Simulation summary

compound & symmetry & case & theory & remark & result \\
\hline
monoclinic HfO2 & - & complex of Lu replacing Hf and Zr replacing Hf, charge -1, atom: Zr with 7 O at 2.00 to 2.28 Å, part of the defect & r2SCAN ΔSCF & such values missed their lab check, which had only other elements & core-level Zr 3d binding-energy shift (relative to Zr on Hf's site at charge 0) -0.28 eV; initial-state part of the Zr 3d shift (relative to Zr on Hf's site at charge 0) -0.32 eV; final-state (screening) part of the Zr 3d shift (relative to Zr on Hf's site at charge 0) 0.04 eV \\
film of Hf0.5Zr0.5O2 on SiO2-covered Si(001) & - & Zr atom (bonded to 6 O at 1.96 to 2.17 Å; 2.6 Å from the defect's centre; 0.2 Å into the amorphous SiO2 from the SiO2/Hf0.5Zr0.5O2 interface nearest the channel's lower face) at an O vacancy (charge 0; 0.8 Å into the amorphous SiO2 from the SiO2/Hf0.5Zr0.5O2 interface nearest the channel's lower face) in a stack & PBEsol ΔSCF on HSE06 geometries & atoms' shifts narrowly missed their lab check; one small model of the interface; atoms move off their sites; a final state kept from drawing electrons into an empty level; includes this model's interface dipole & core-level Zr 3d binding-energy shift (relative to the mean line inside the amorphous Hf0.5Zr0.5O2 without the defect) 0.06 eV; initial-state part of the Zr 3d shift (relative to the mean line inside the amorphous Hf0.5Zr0.5O2 without the defect) -0.11 eV; final-state (screening) part of the Zr 3d shift (relative to the mean line inside the amorphous Hf0.5Zr0.5O2 without the defect) 0.17 eV \\
a-ZrO2 on a-Al2O3 & - & Zr atom (bonded to 6 O at 1.94 to 2.37 Å; 2.1 Å from the defect's centre; 0.4 Å into the amorphous ZrO2 from the interface) at an O vacancy (charge +2; 0.5 Å into the amorphous Al2O3 from the interface) in a stack & r2SCAN ΔSCF on HSE06 geometries & atoms' shifts narrowly missed their lab check; one small model of the interface; includes a wider rearrangement of the stack; not converged with the cell's size & core-level Zr 3d binding-energy shift (relative to the same atom without the defect) 0.39 eV \\
cubic Sc2O3 & Ia-3 & Al on Sc's site next to Zr on Sc's site, charge -1, on the Sc site with 6 O at 2.12 Å and the Sc site with 6 O at 2.08 to 2.16 Å, atom: Zr with 6 O at 2.06 to 2.35 Å, part of the defect & PBEsol ΔSCF on r2SCAN geometries & such values missed their lab check, which had only other elements & core-level Zr 3d binding-energy shift (relative to Zr on Sc's site at charge +1) -1.70 eV \\
AlN & - & complex of C replacing N and Zr replacing Al, charge 0, atom: Zr with 1 C at 2.04 Å and 4 N at 2.07 to 2.92 Å, part of the defect & PBEsol ΔSCF on r2SCAN geometries & such values missed their lab check, which had only other elements & core-level Zr 3d binding-energy shift (relative to Zr on Al's site at charge +1) -1.35 eV \\
orthorhombic Hf0.5Zr0.5O2 slab between the (111) surfaces of two TiN electrodes & - & Zr atom (bonded to 6 O at 2.08 to 2.40 Å and 1 F at 2.15 Å; bonded to the added F; 2.8 Å into the orthorhombic Hf0.5Zr0.5O2 from the electrode's outer plane that the polarization points towards) at F on O's site (1.1 Å outside the electrode's outer plane that the polarization points towards) in a stack & PBEsol ΔSCF on r2SCAN geometries & atoms' shifts narrowly missed their lab check; one small model of the interface; includes a wider rearrangement of the stack; atoms move off their sites; the stack's own moments are left out; without the defect, a final state screened by an electron from the metal, up to 1 eV under the poorly screened one; a final state screened by an electron from the metal, up to 1 eV under the poorly screened one & core-level Zr 3d binding-energy shift (relative to the same atom without the defect) -0.06 eV; initial-state part of the Zr 3d shift (relative to the same atom without the defect) 0.19 eV; final-state (screening) part of the Zr 3d shift (relative to the same atom without the defect) -0.25 eV \\
monoclinic ZrO2 & P21/c & Ti on Zr's site next to interstitial O, charge -2, atom: Zr with 8 O at 2.07 to 2.40 Å, 2.1 Å from the defect & PBEsol ΔSCF on r2SCAN geometries & such values missed their lab check, which had only other elements & core-level Zr 3d binding-energy shift (relative to the perfect crystal) -0.56 eV \\
interface model of orthorhombic Hf0.5Zr0.5O2(100) on a-SiO2 & - & Zr atom (bonded to 1 F at 2.13 Å and 6 O at 2.13 to 2.34 Å; bonded to the added F; 1.6 Å into the orthorhombic Hf0.5Zr0.5O2 from the interface) at an O vacancy with added F (charge 0; spin moment 1 μB; 0.7 Å into the orthorhombic Hf0.5Zr0.5O2 from the interface) in a stack & r2SCAN ΔSCF on HSE06 geometries & atoms' shifts narrowly missed their lab check; one small model of the interface; the alloy is an ordered stand-in; the mean of any spin-split line & core-level Zr 3d binding-energy shift (relative to the same atom without the defect) -1.22 eV \\
orthorhombic Hf0.5Zr0.5O2 capacitor with W(001) electrodes and 6.0 excess oxygen atoms per nm² & - & Zr atom (bonded to 7 O at 2.05 to 2.49 Å; 2.3 Å from the defect's centre; 3.0 Å into the orthorhombic Hf0.5Zr0.5O2 from the electrode's outer plane that the polarization points towards) at an O vacancy (2.1 Å into the orthorhombic Hf0.5Zr0.5O2 from the electrode's outer plane that the polarization points towards) in a stack & LAK ΔSCF on r2SCAN geometries & atoms' shifts narrowly missed their lab check; one small model of the interface; the stack has a lower, rebuilt form; without the defect, a final state screened by an electron from the metal, up to 1 eV under the poorly screened one; a final state screened by an electron from the metal, up to 1 eV under the poorly screened one & core-level Zr 3d binding-energy shift (relative to the same atom without the defect) 0.31 eV \\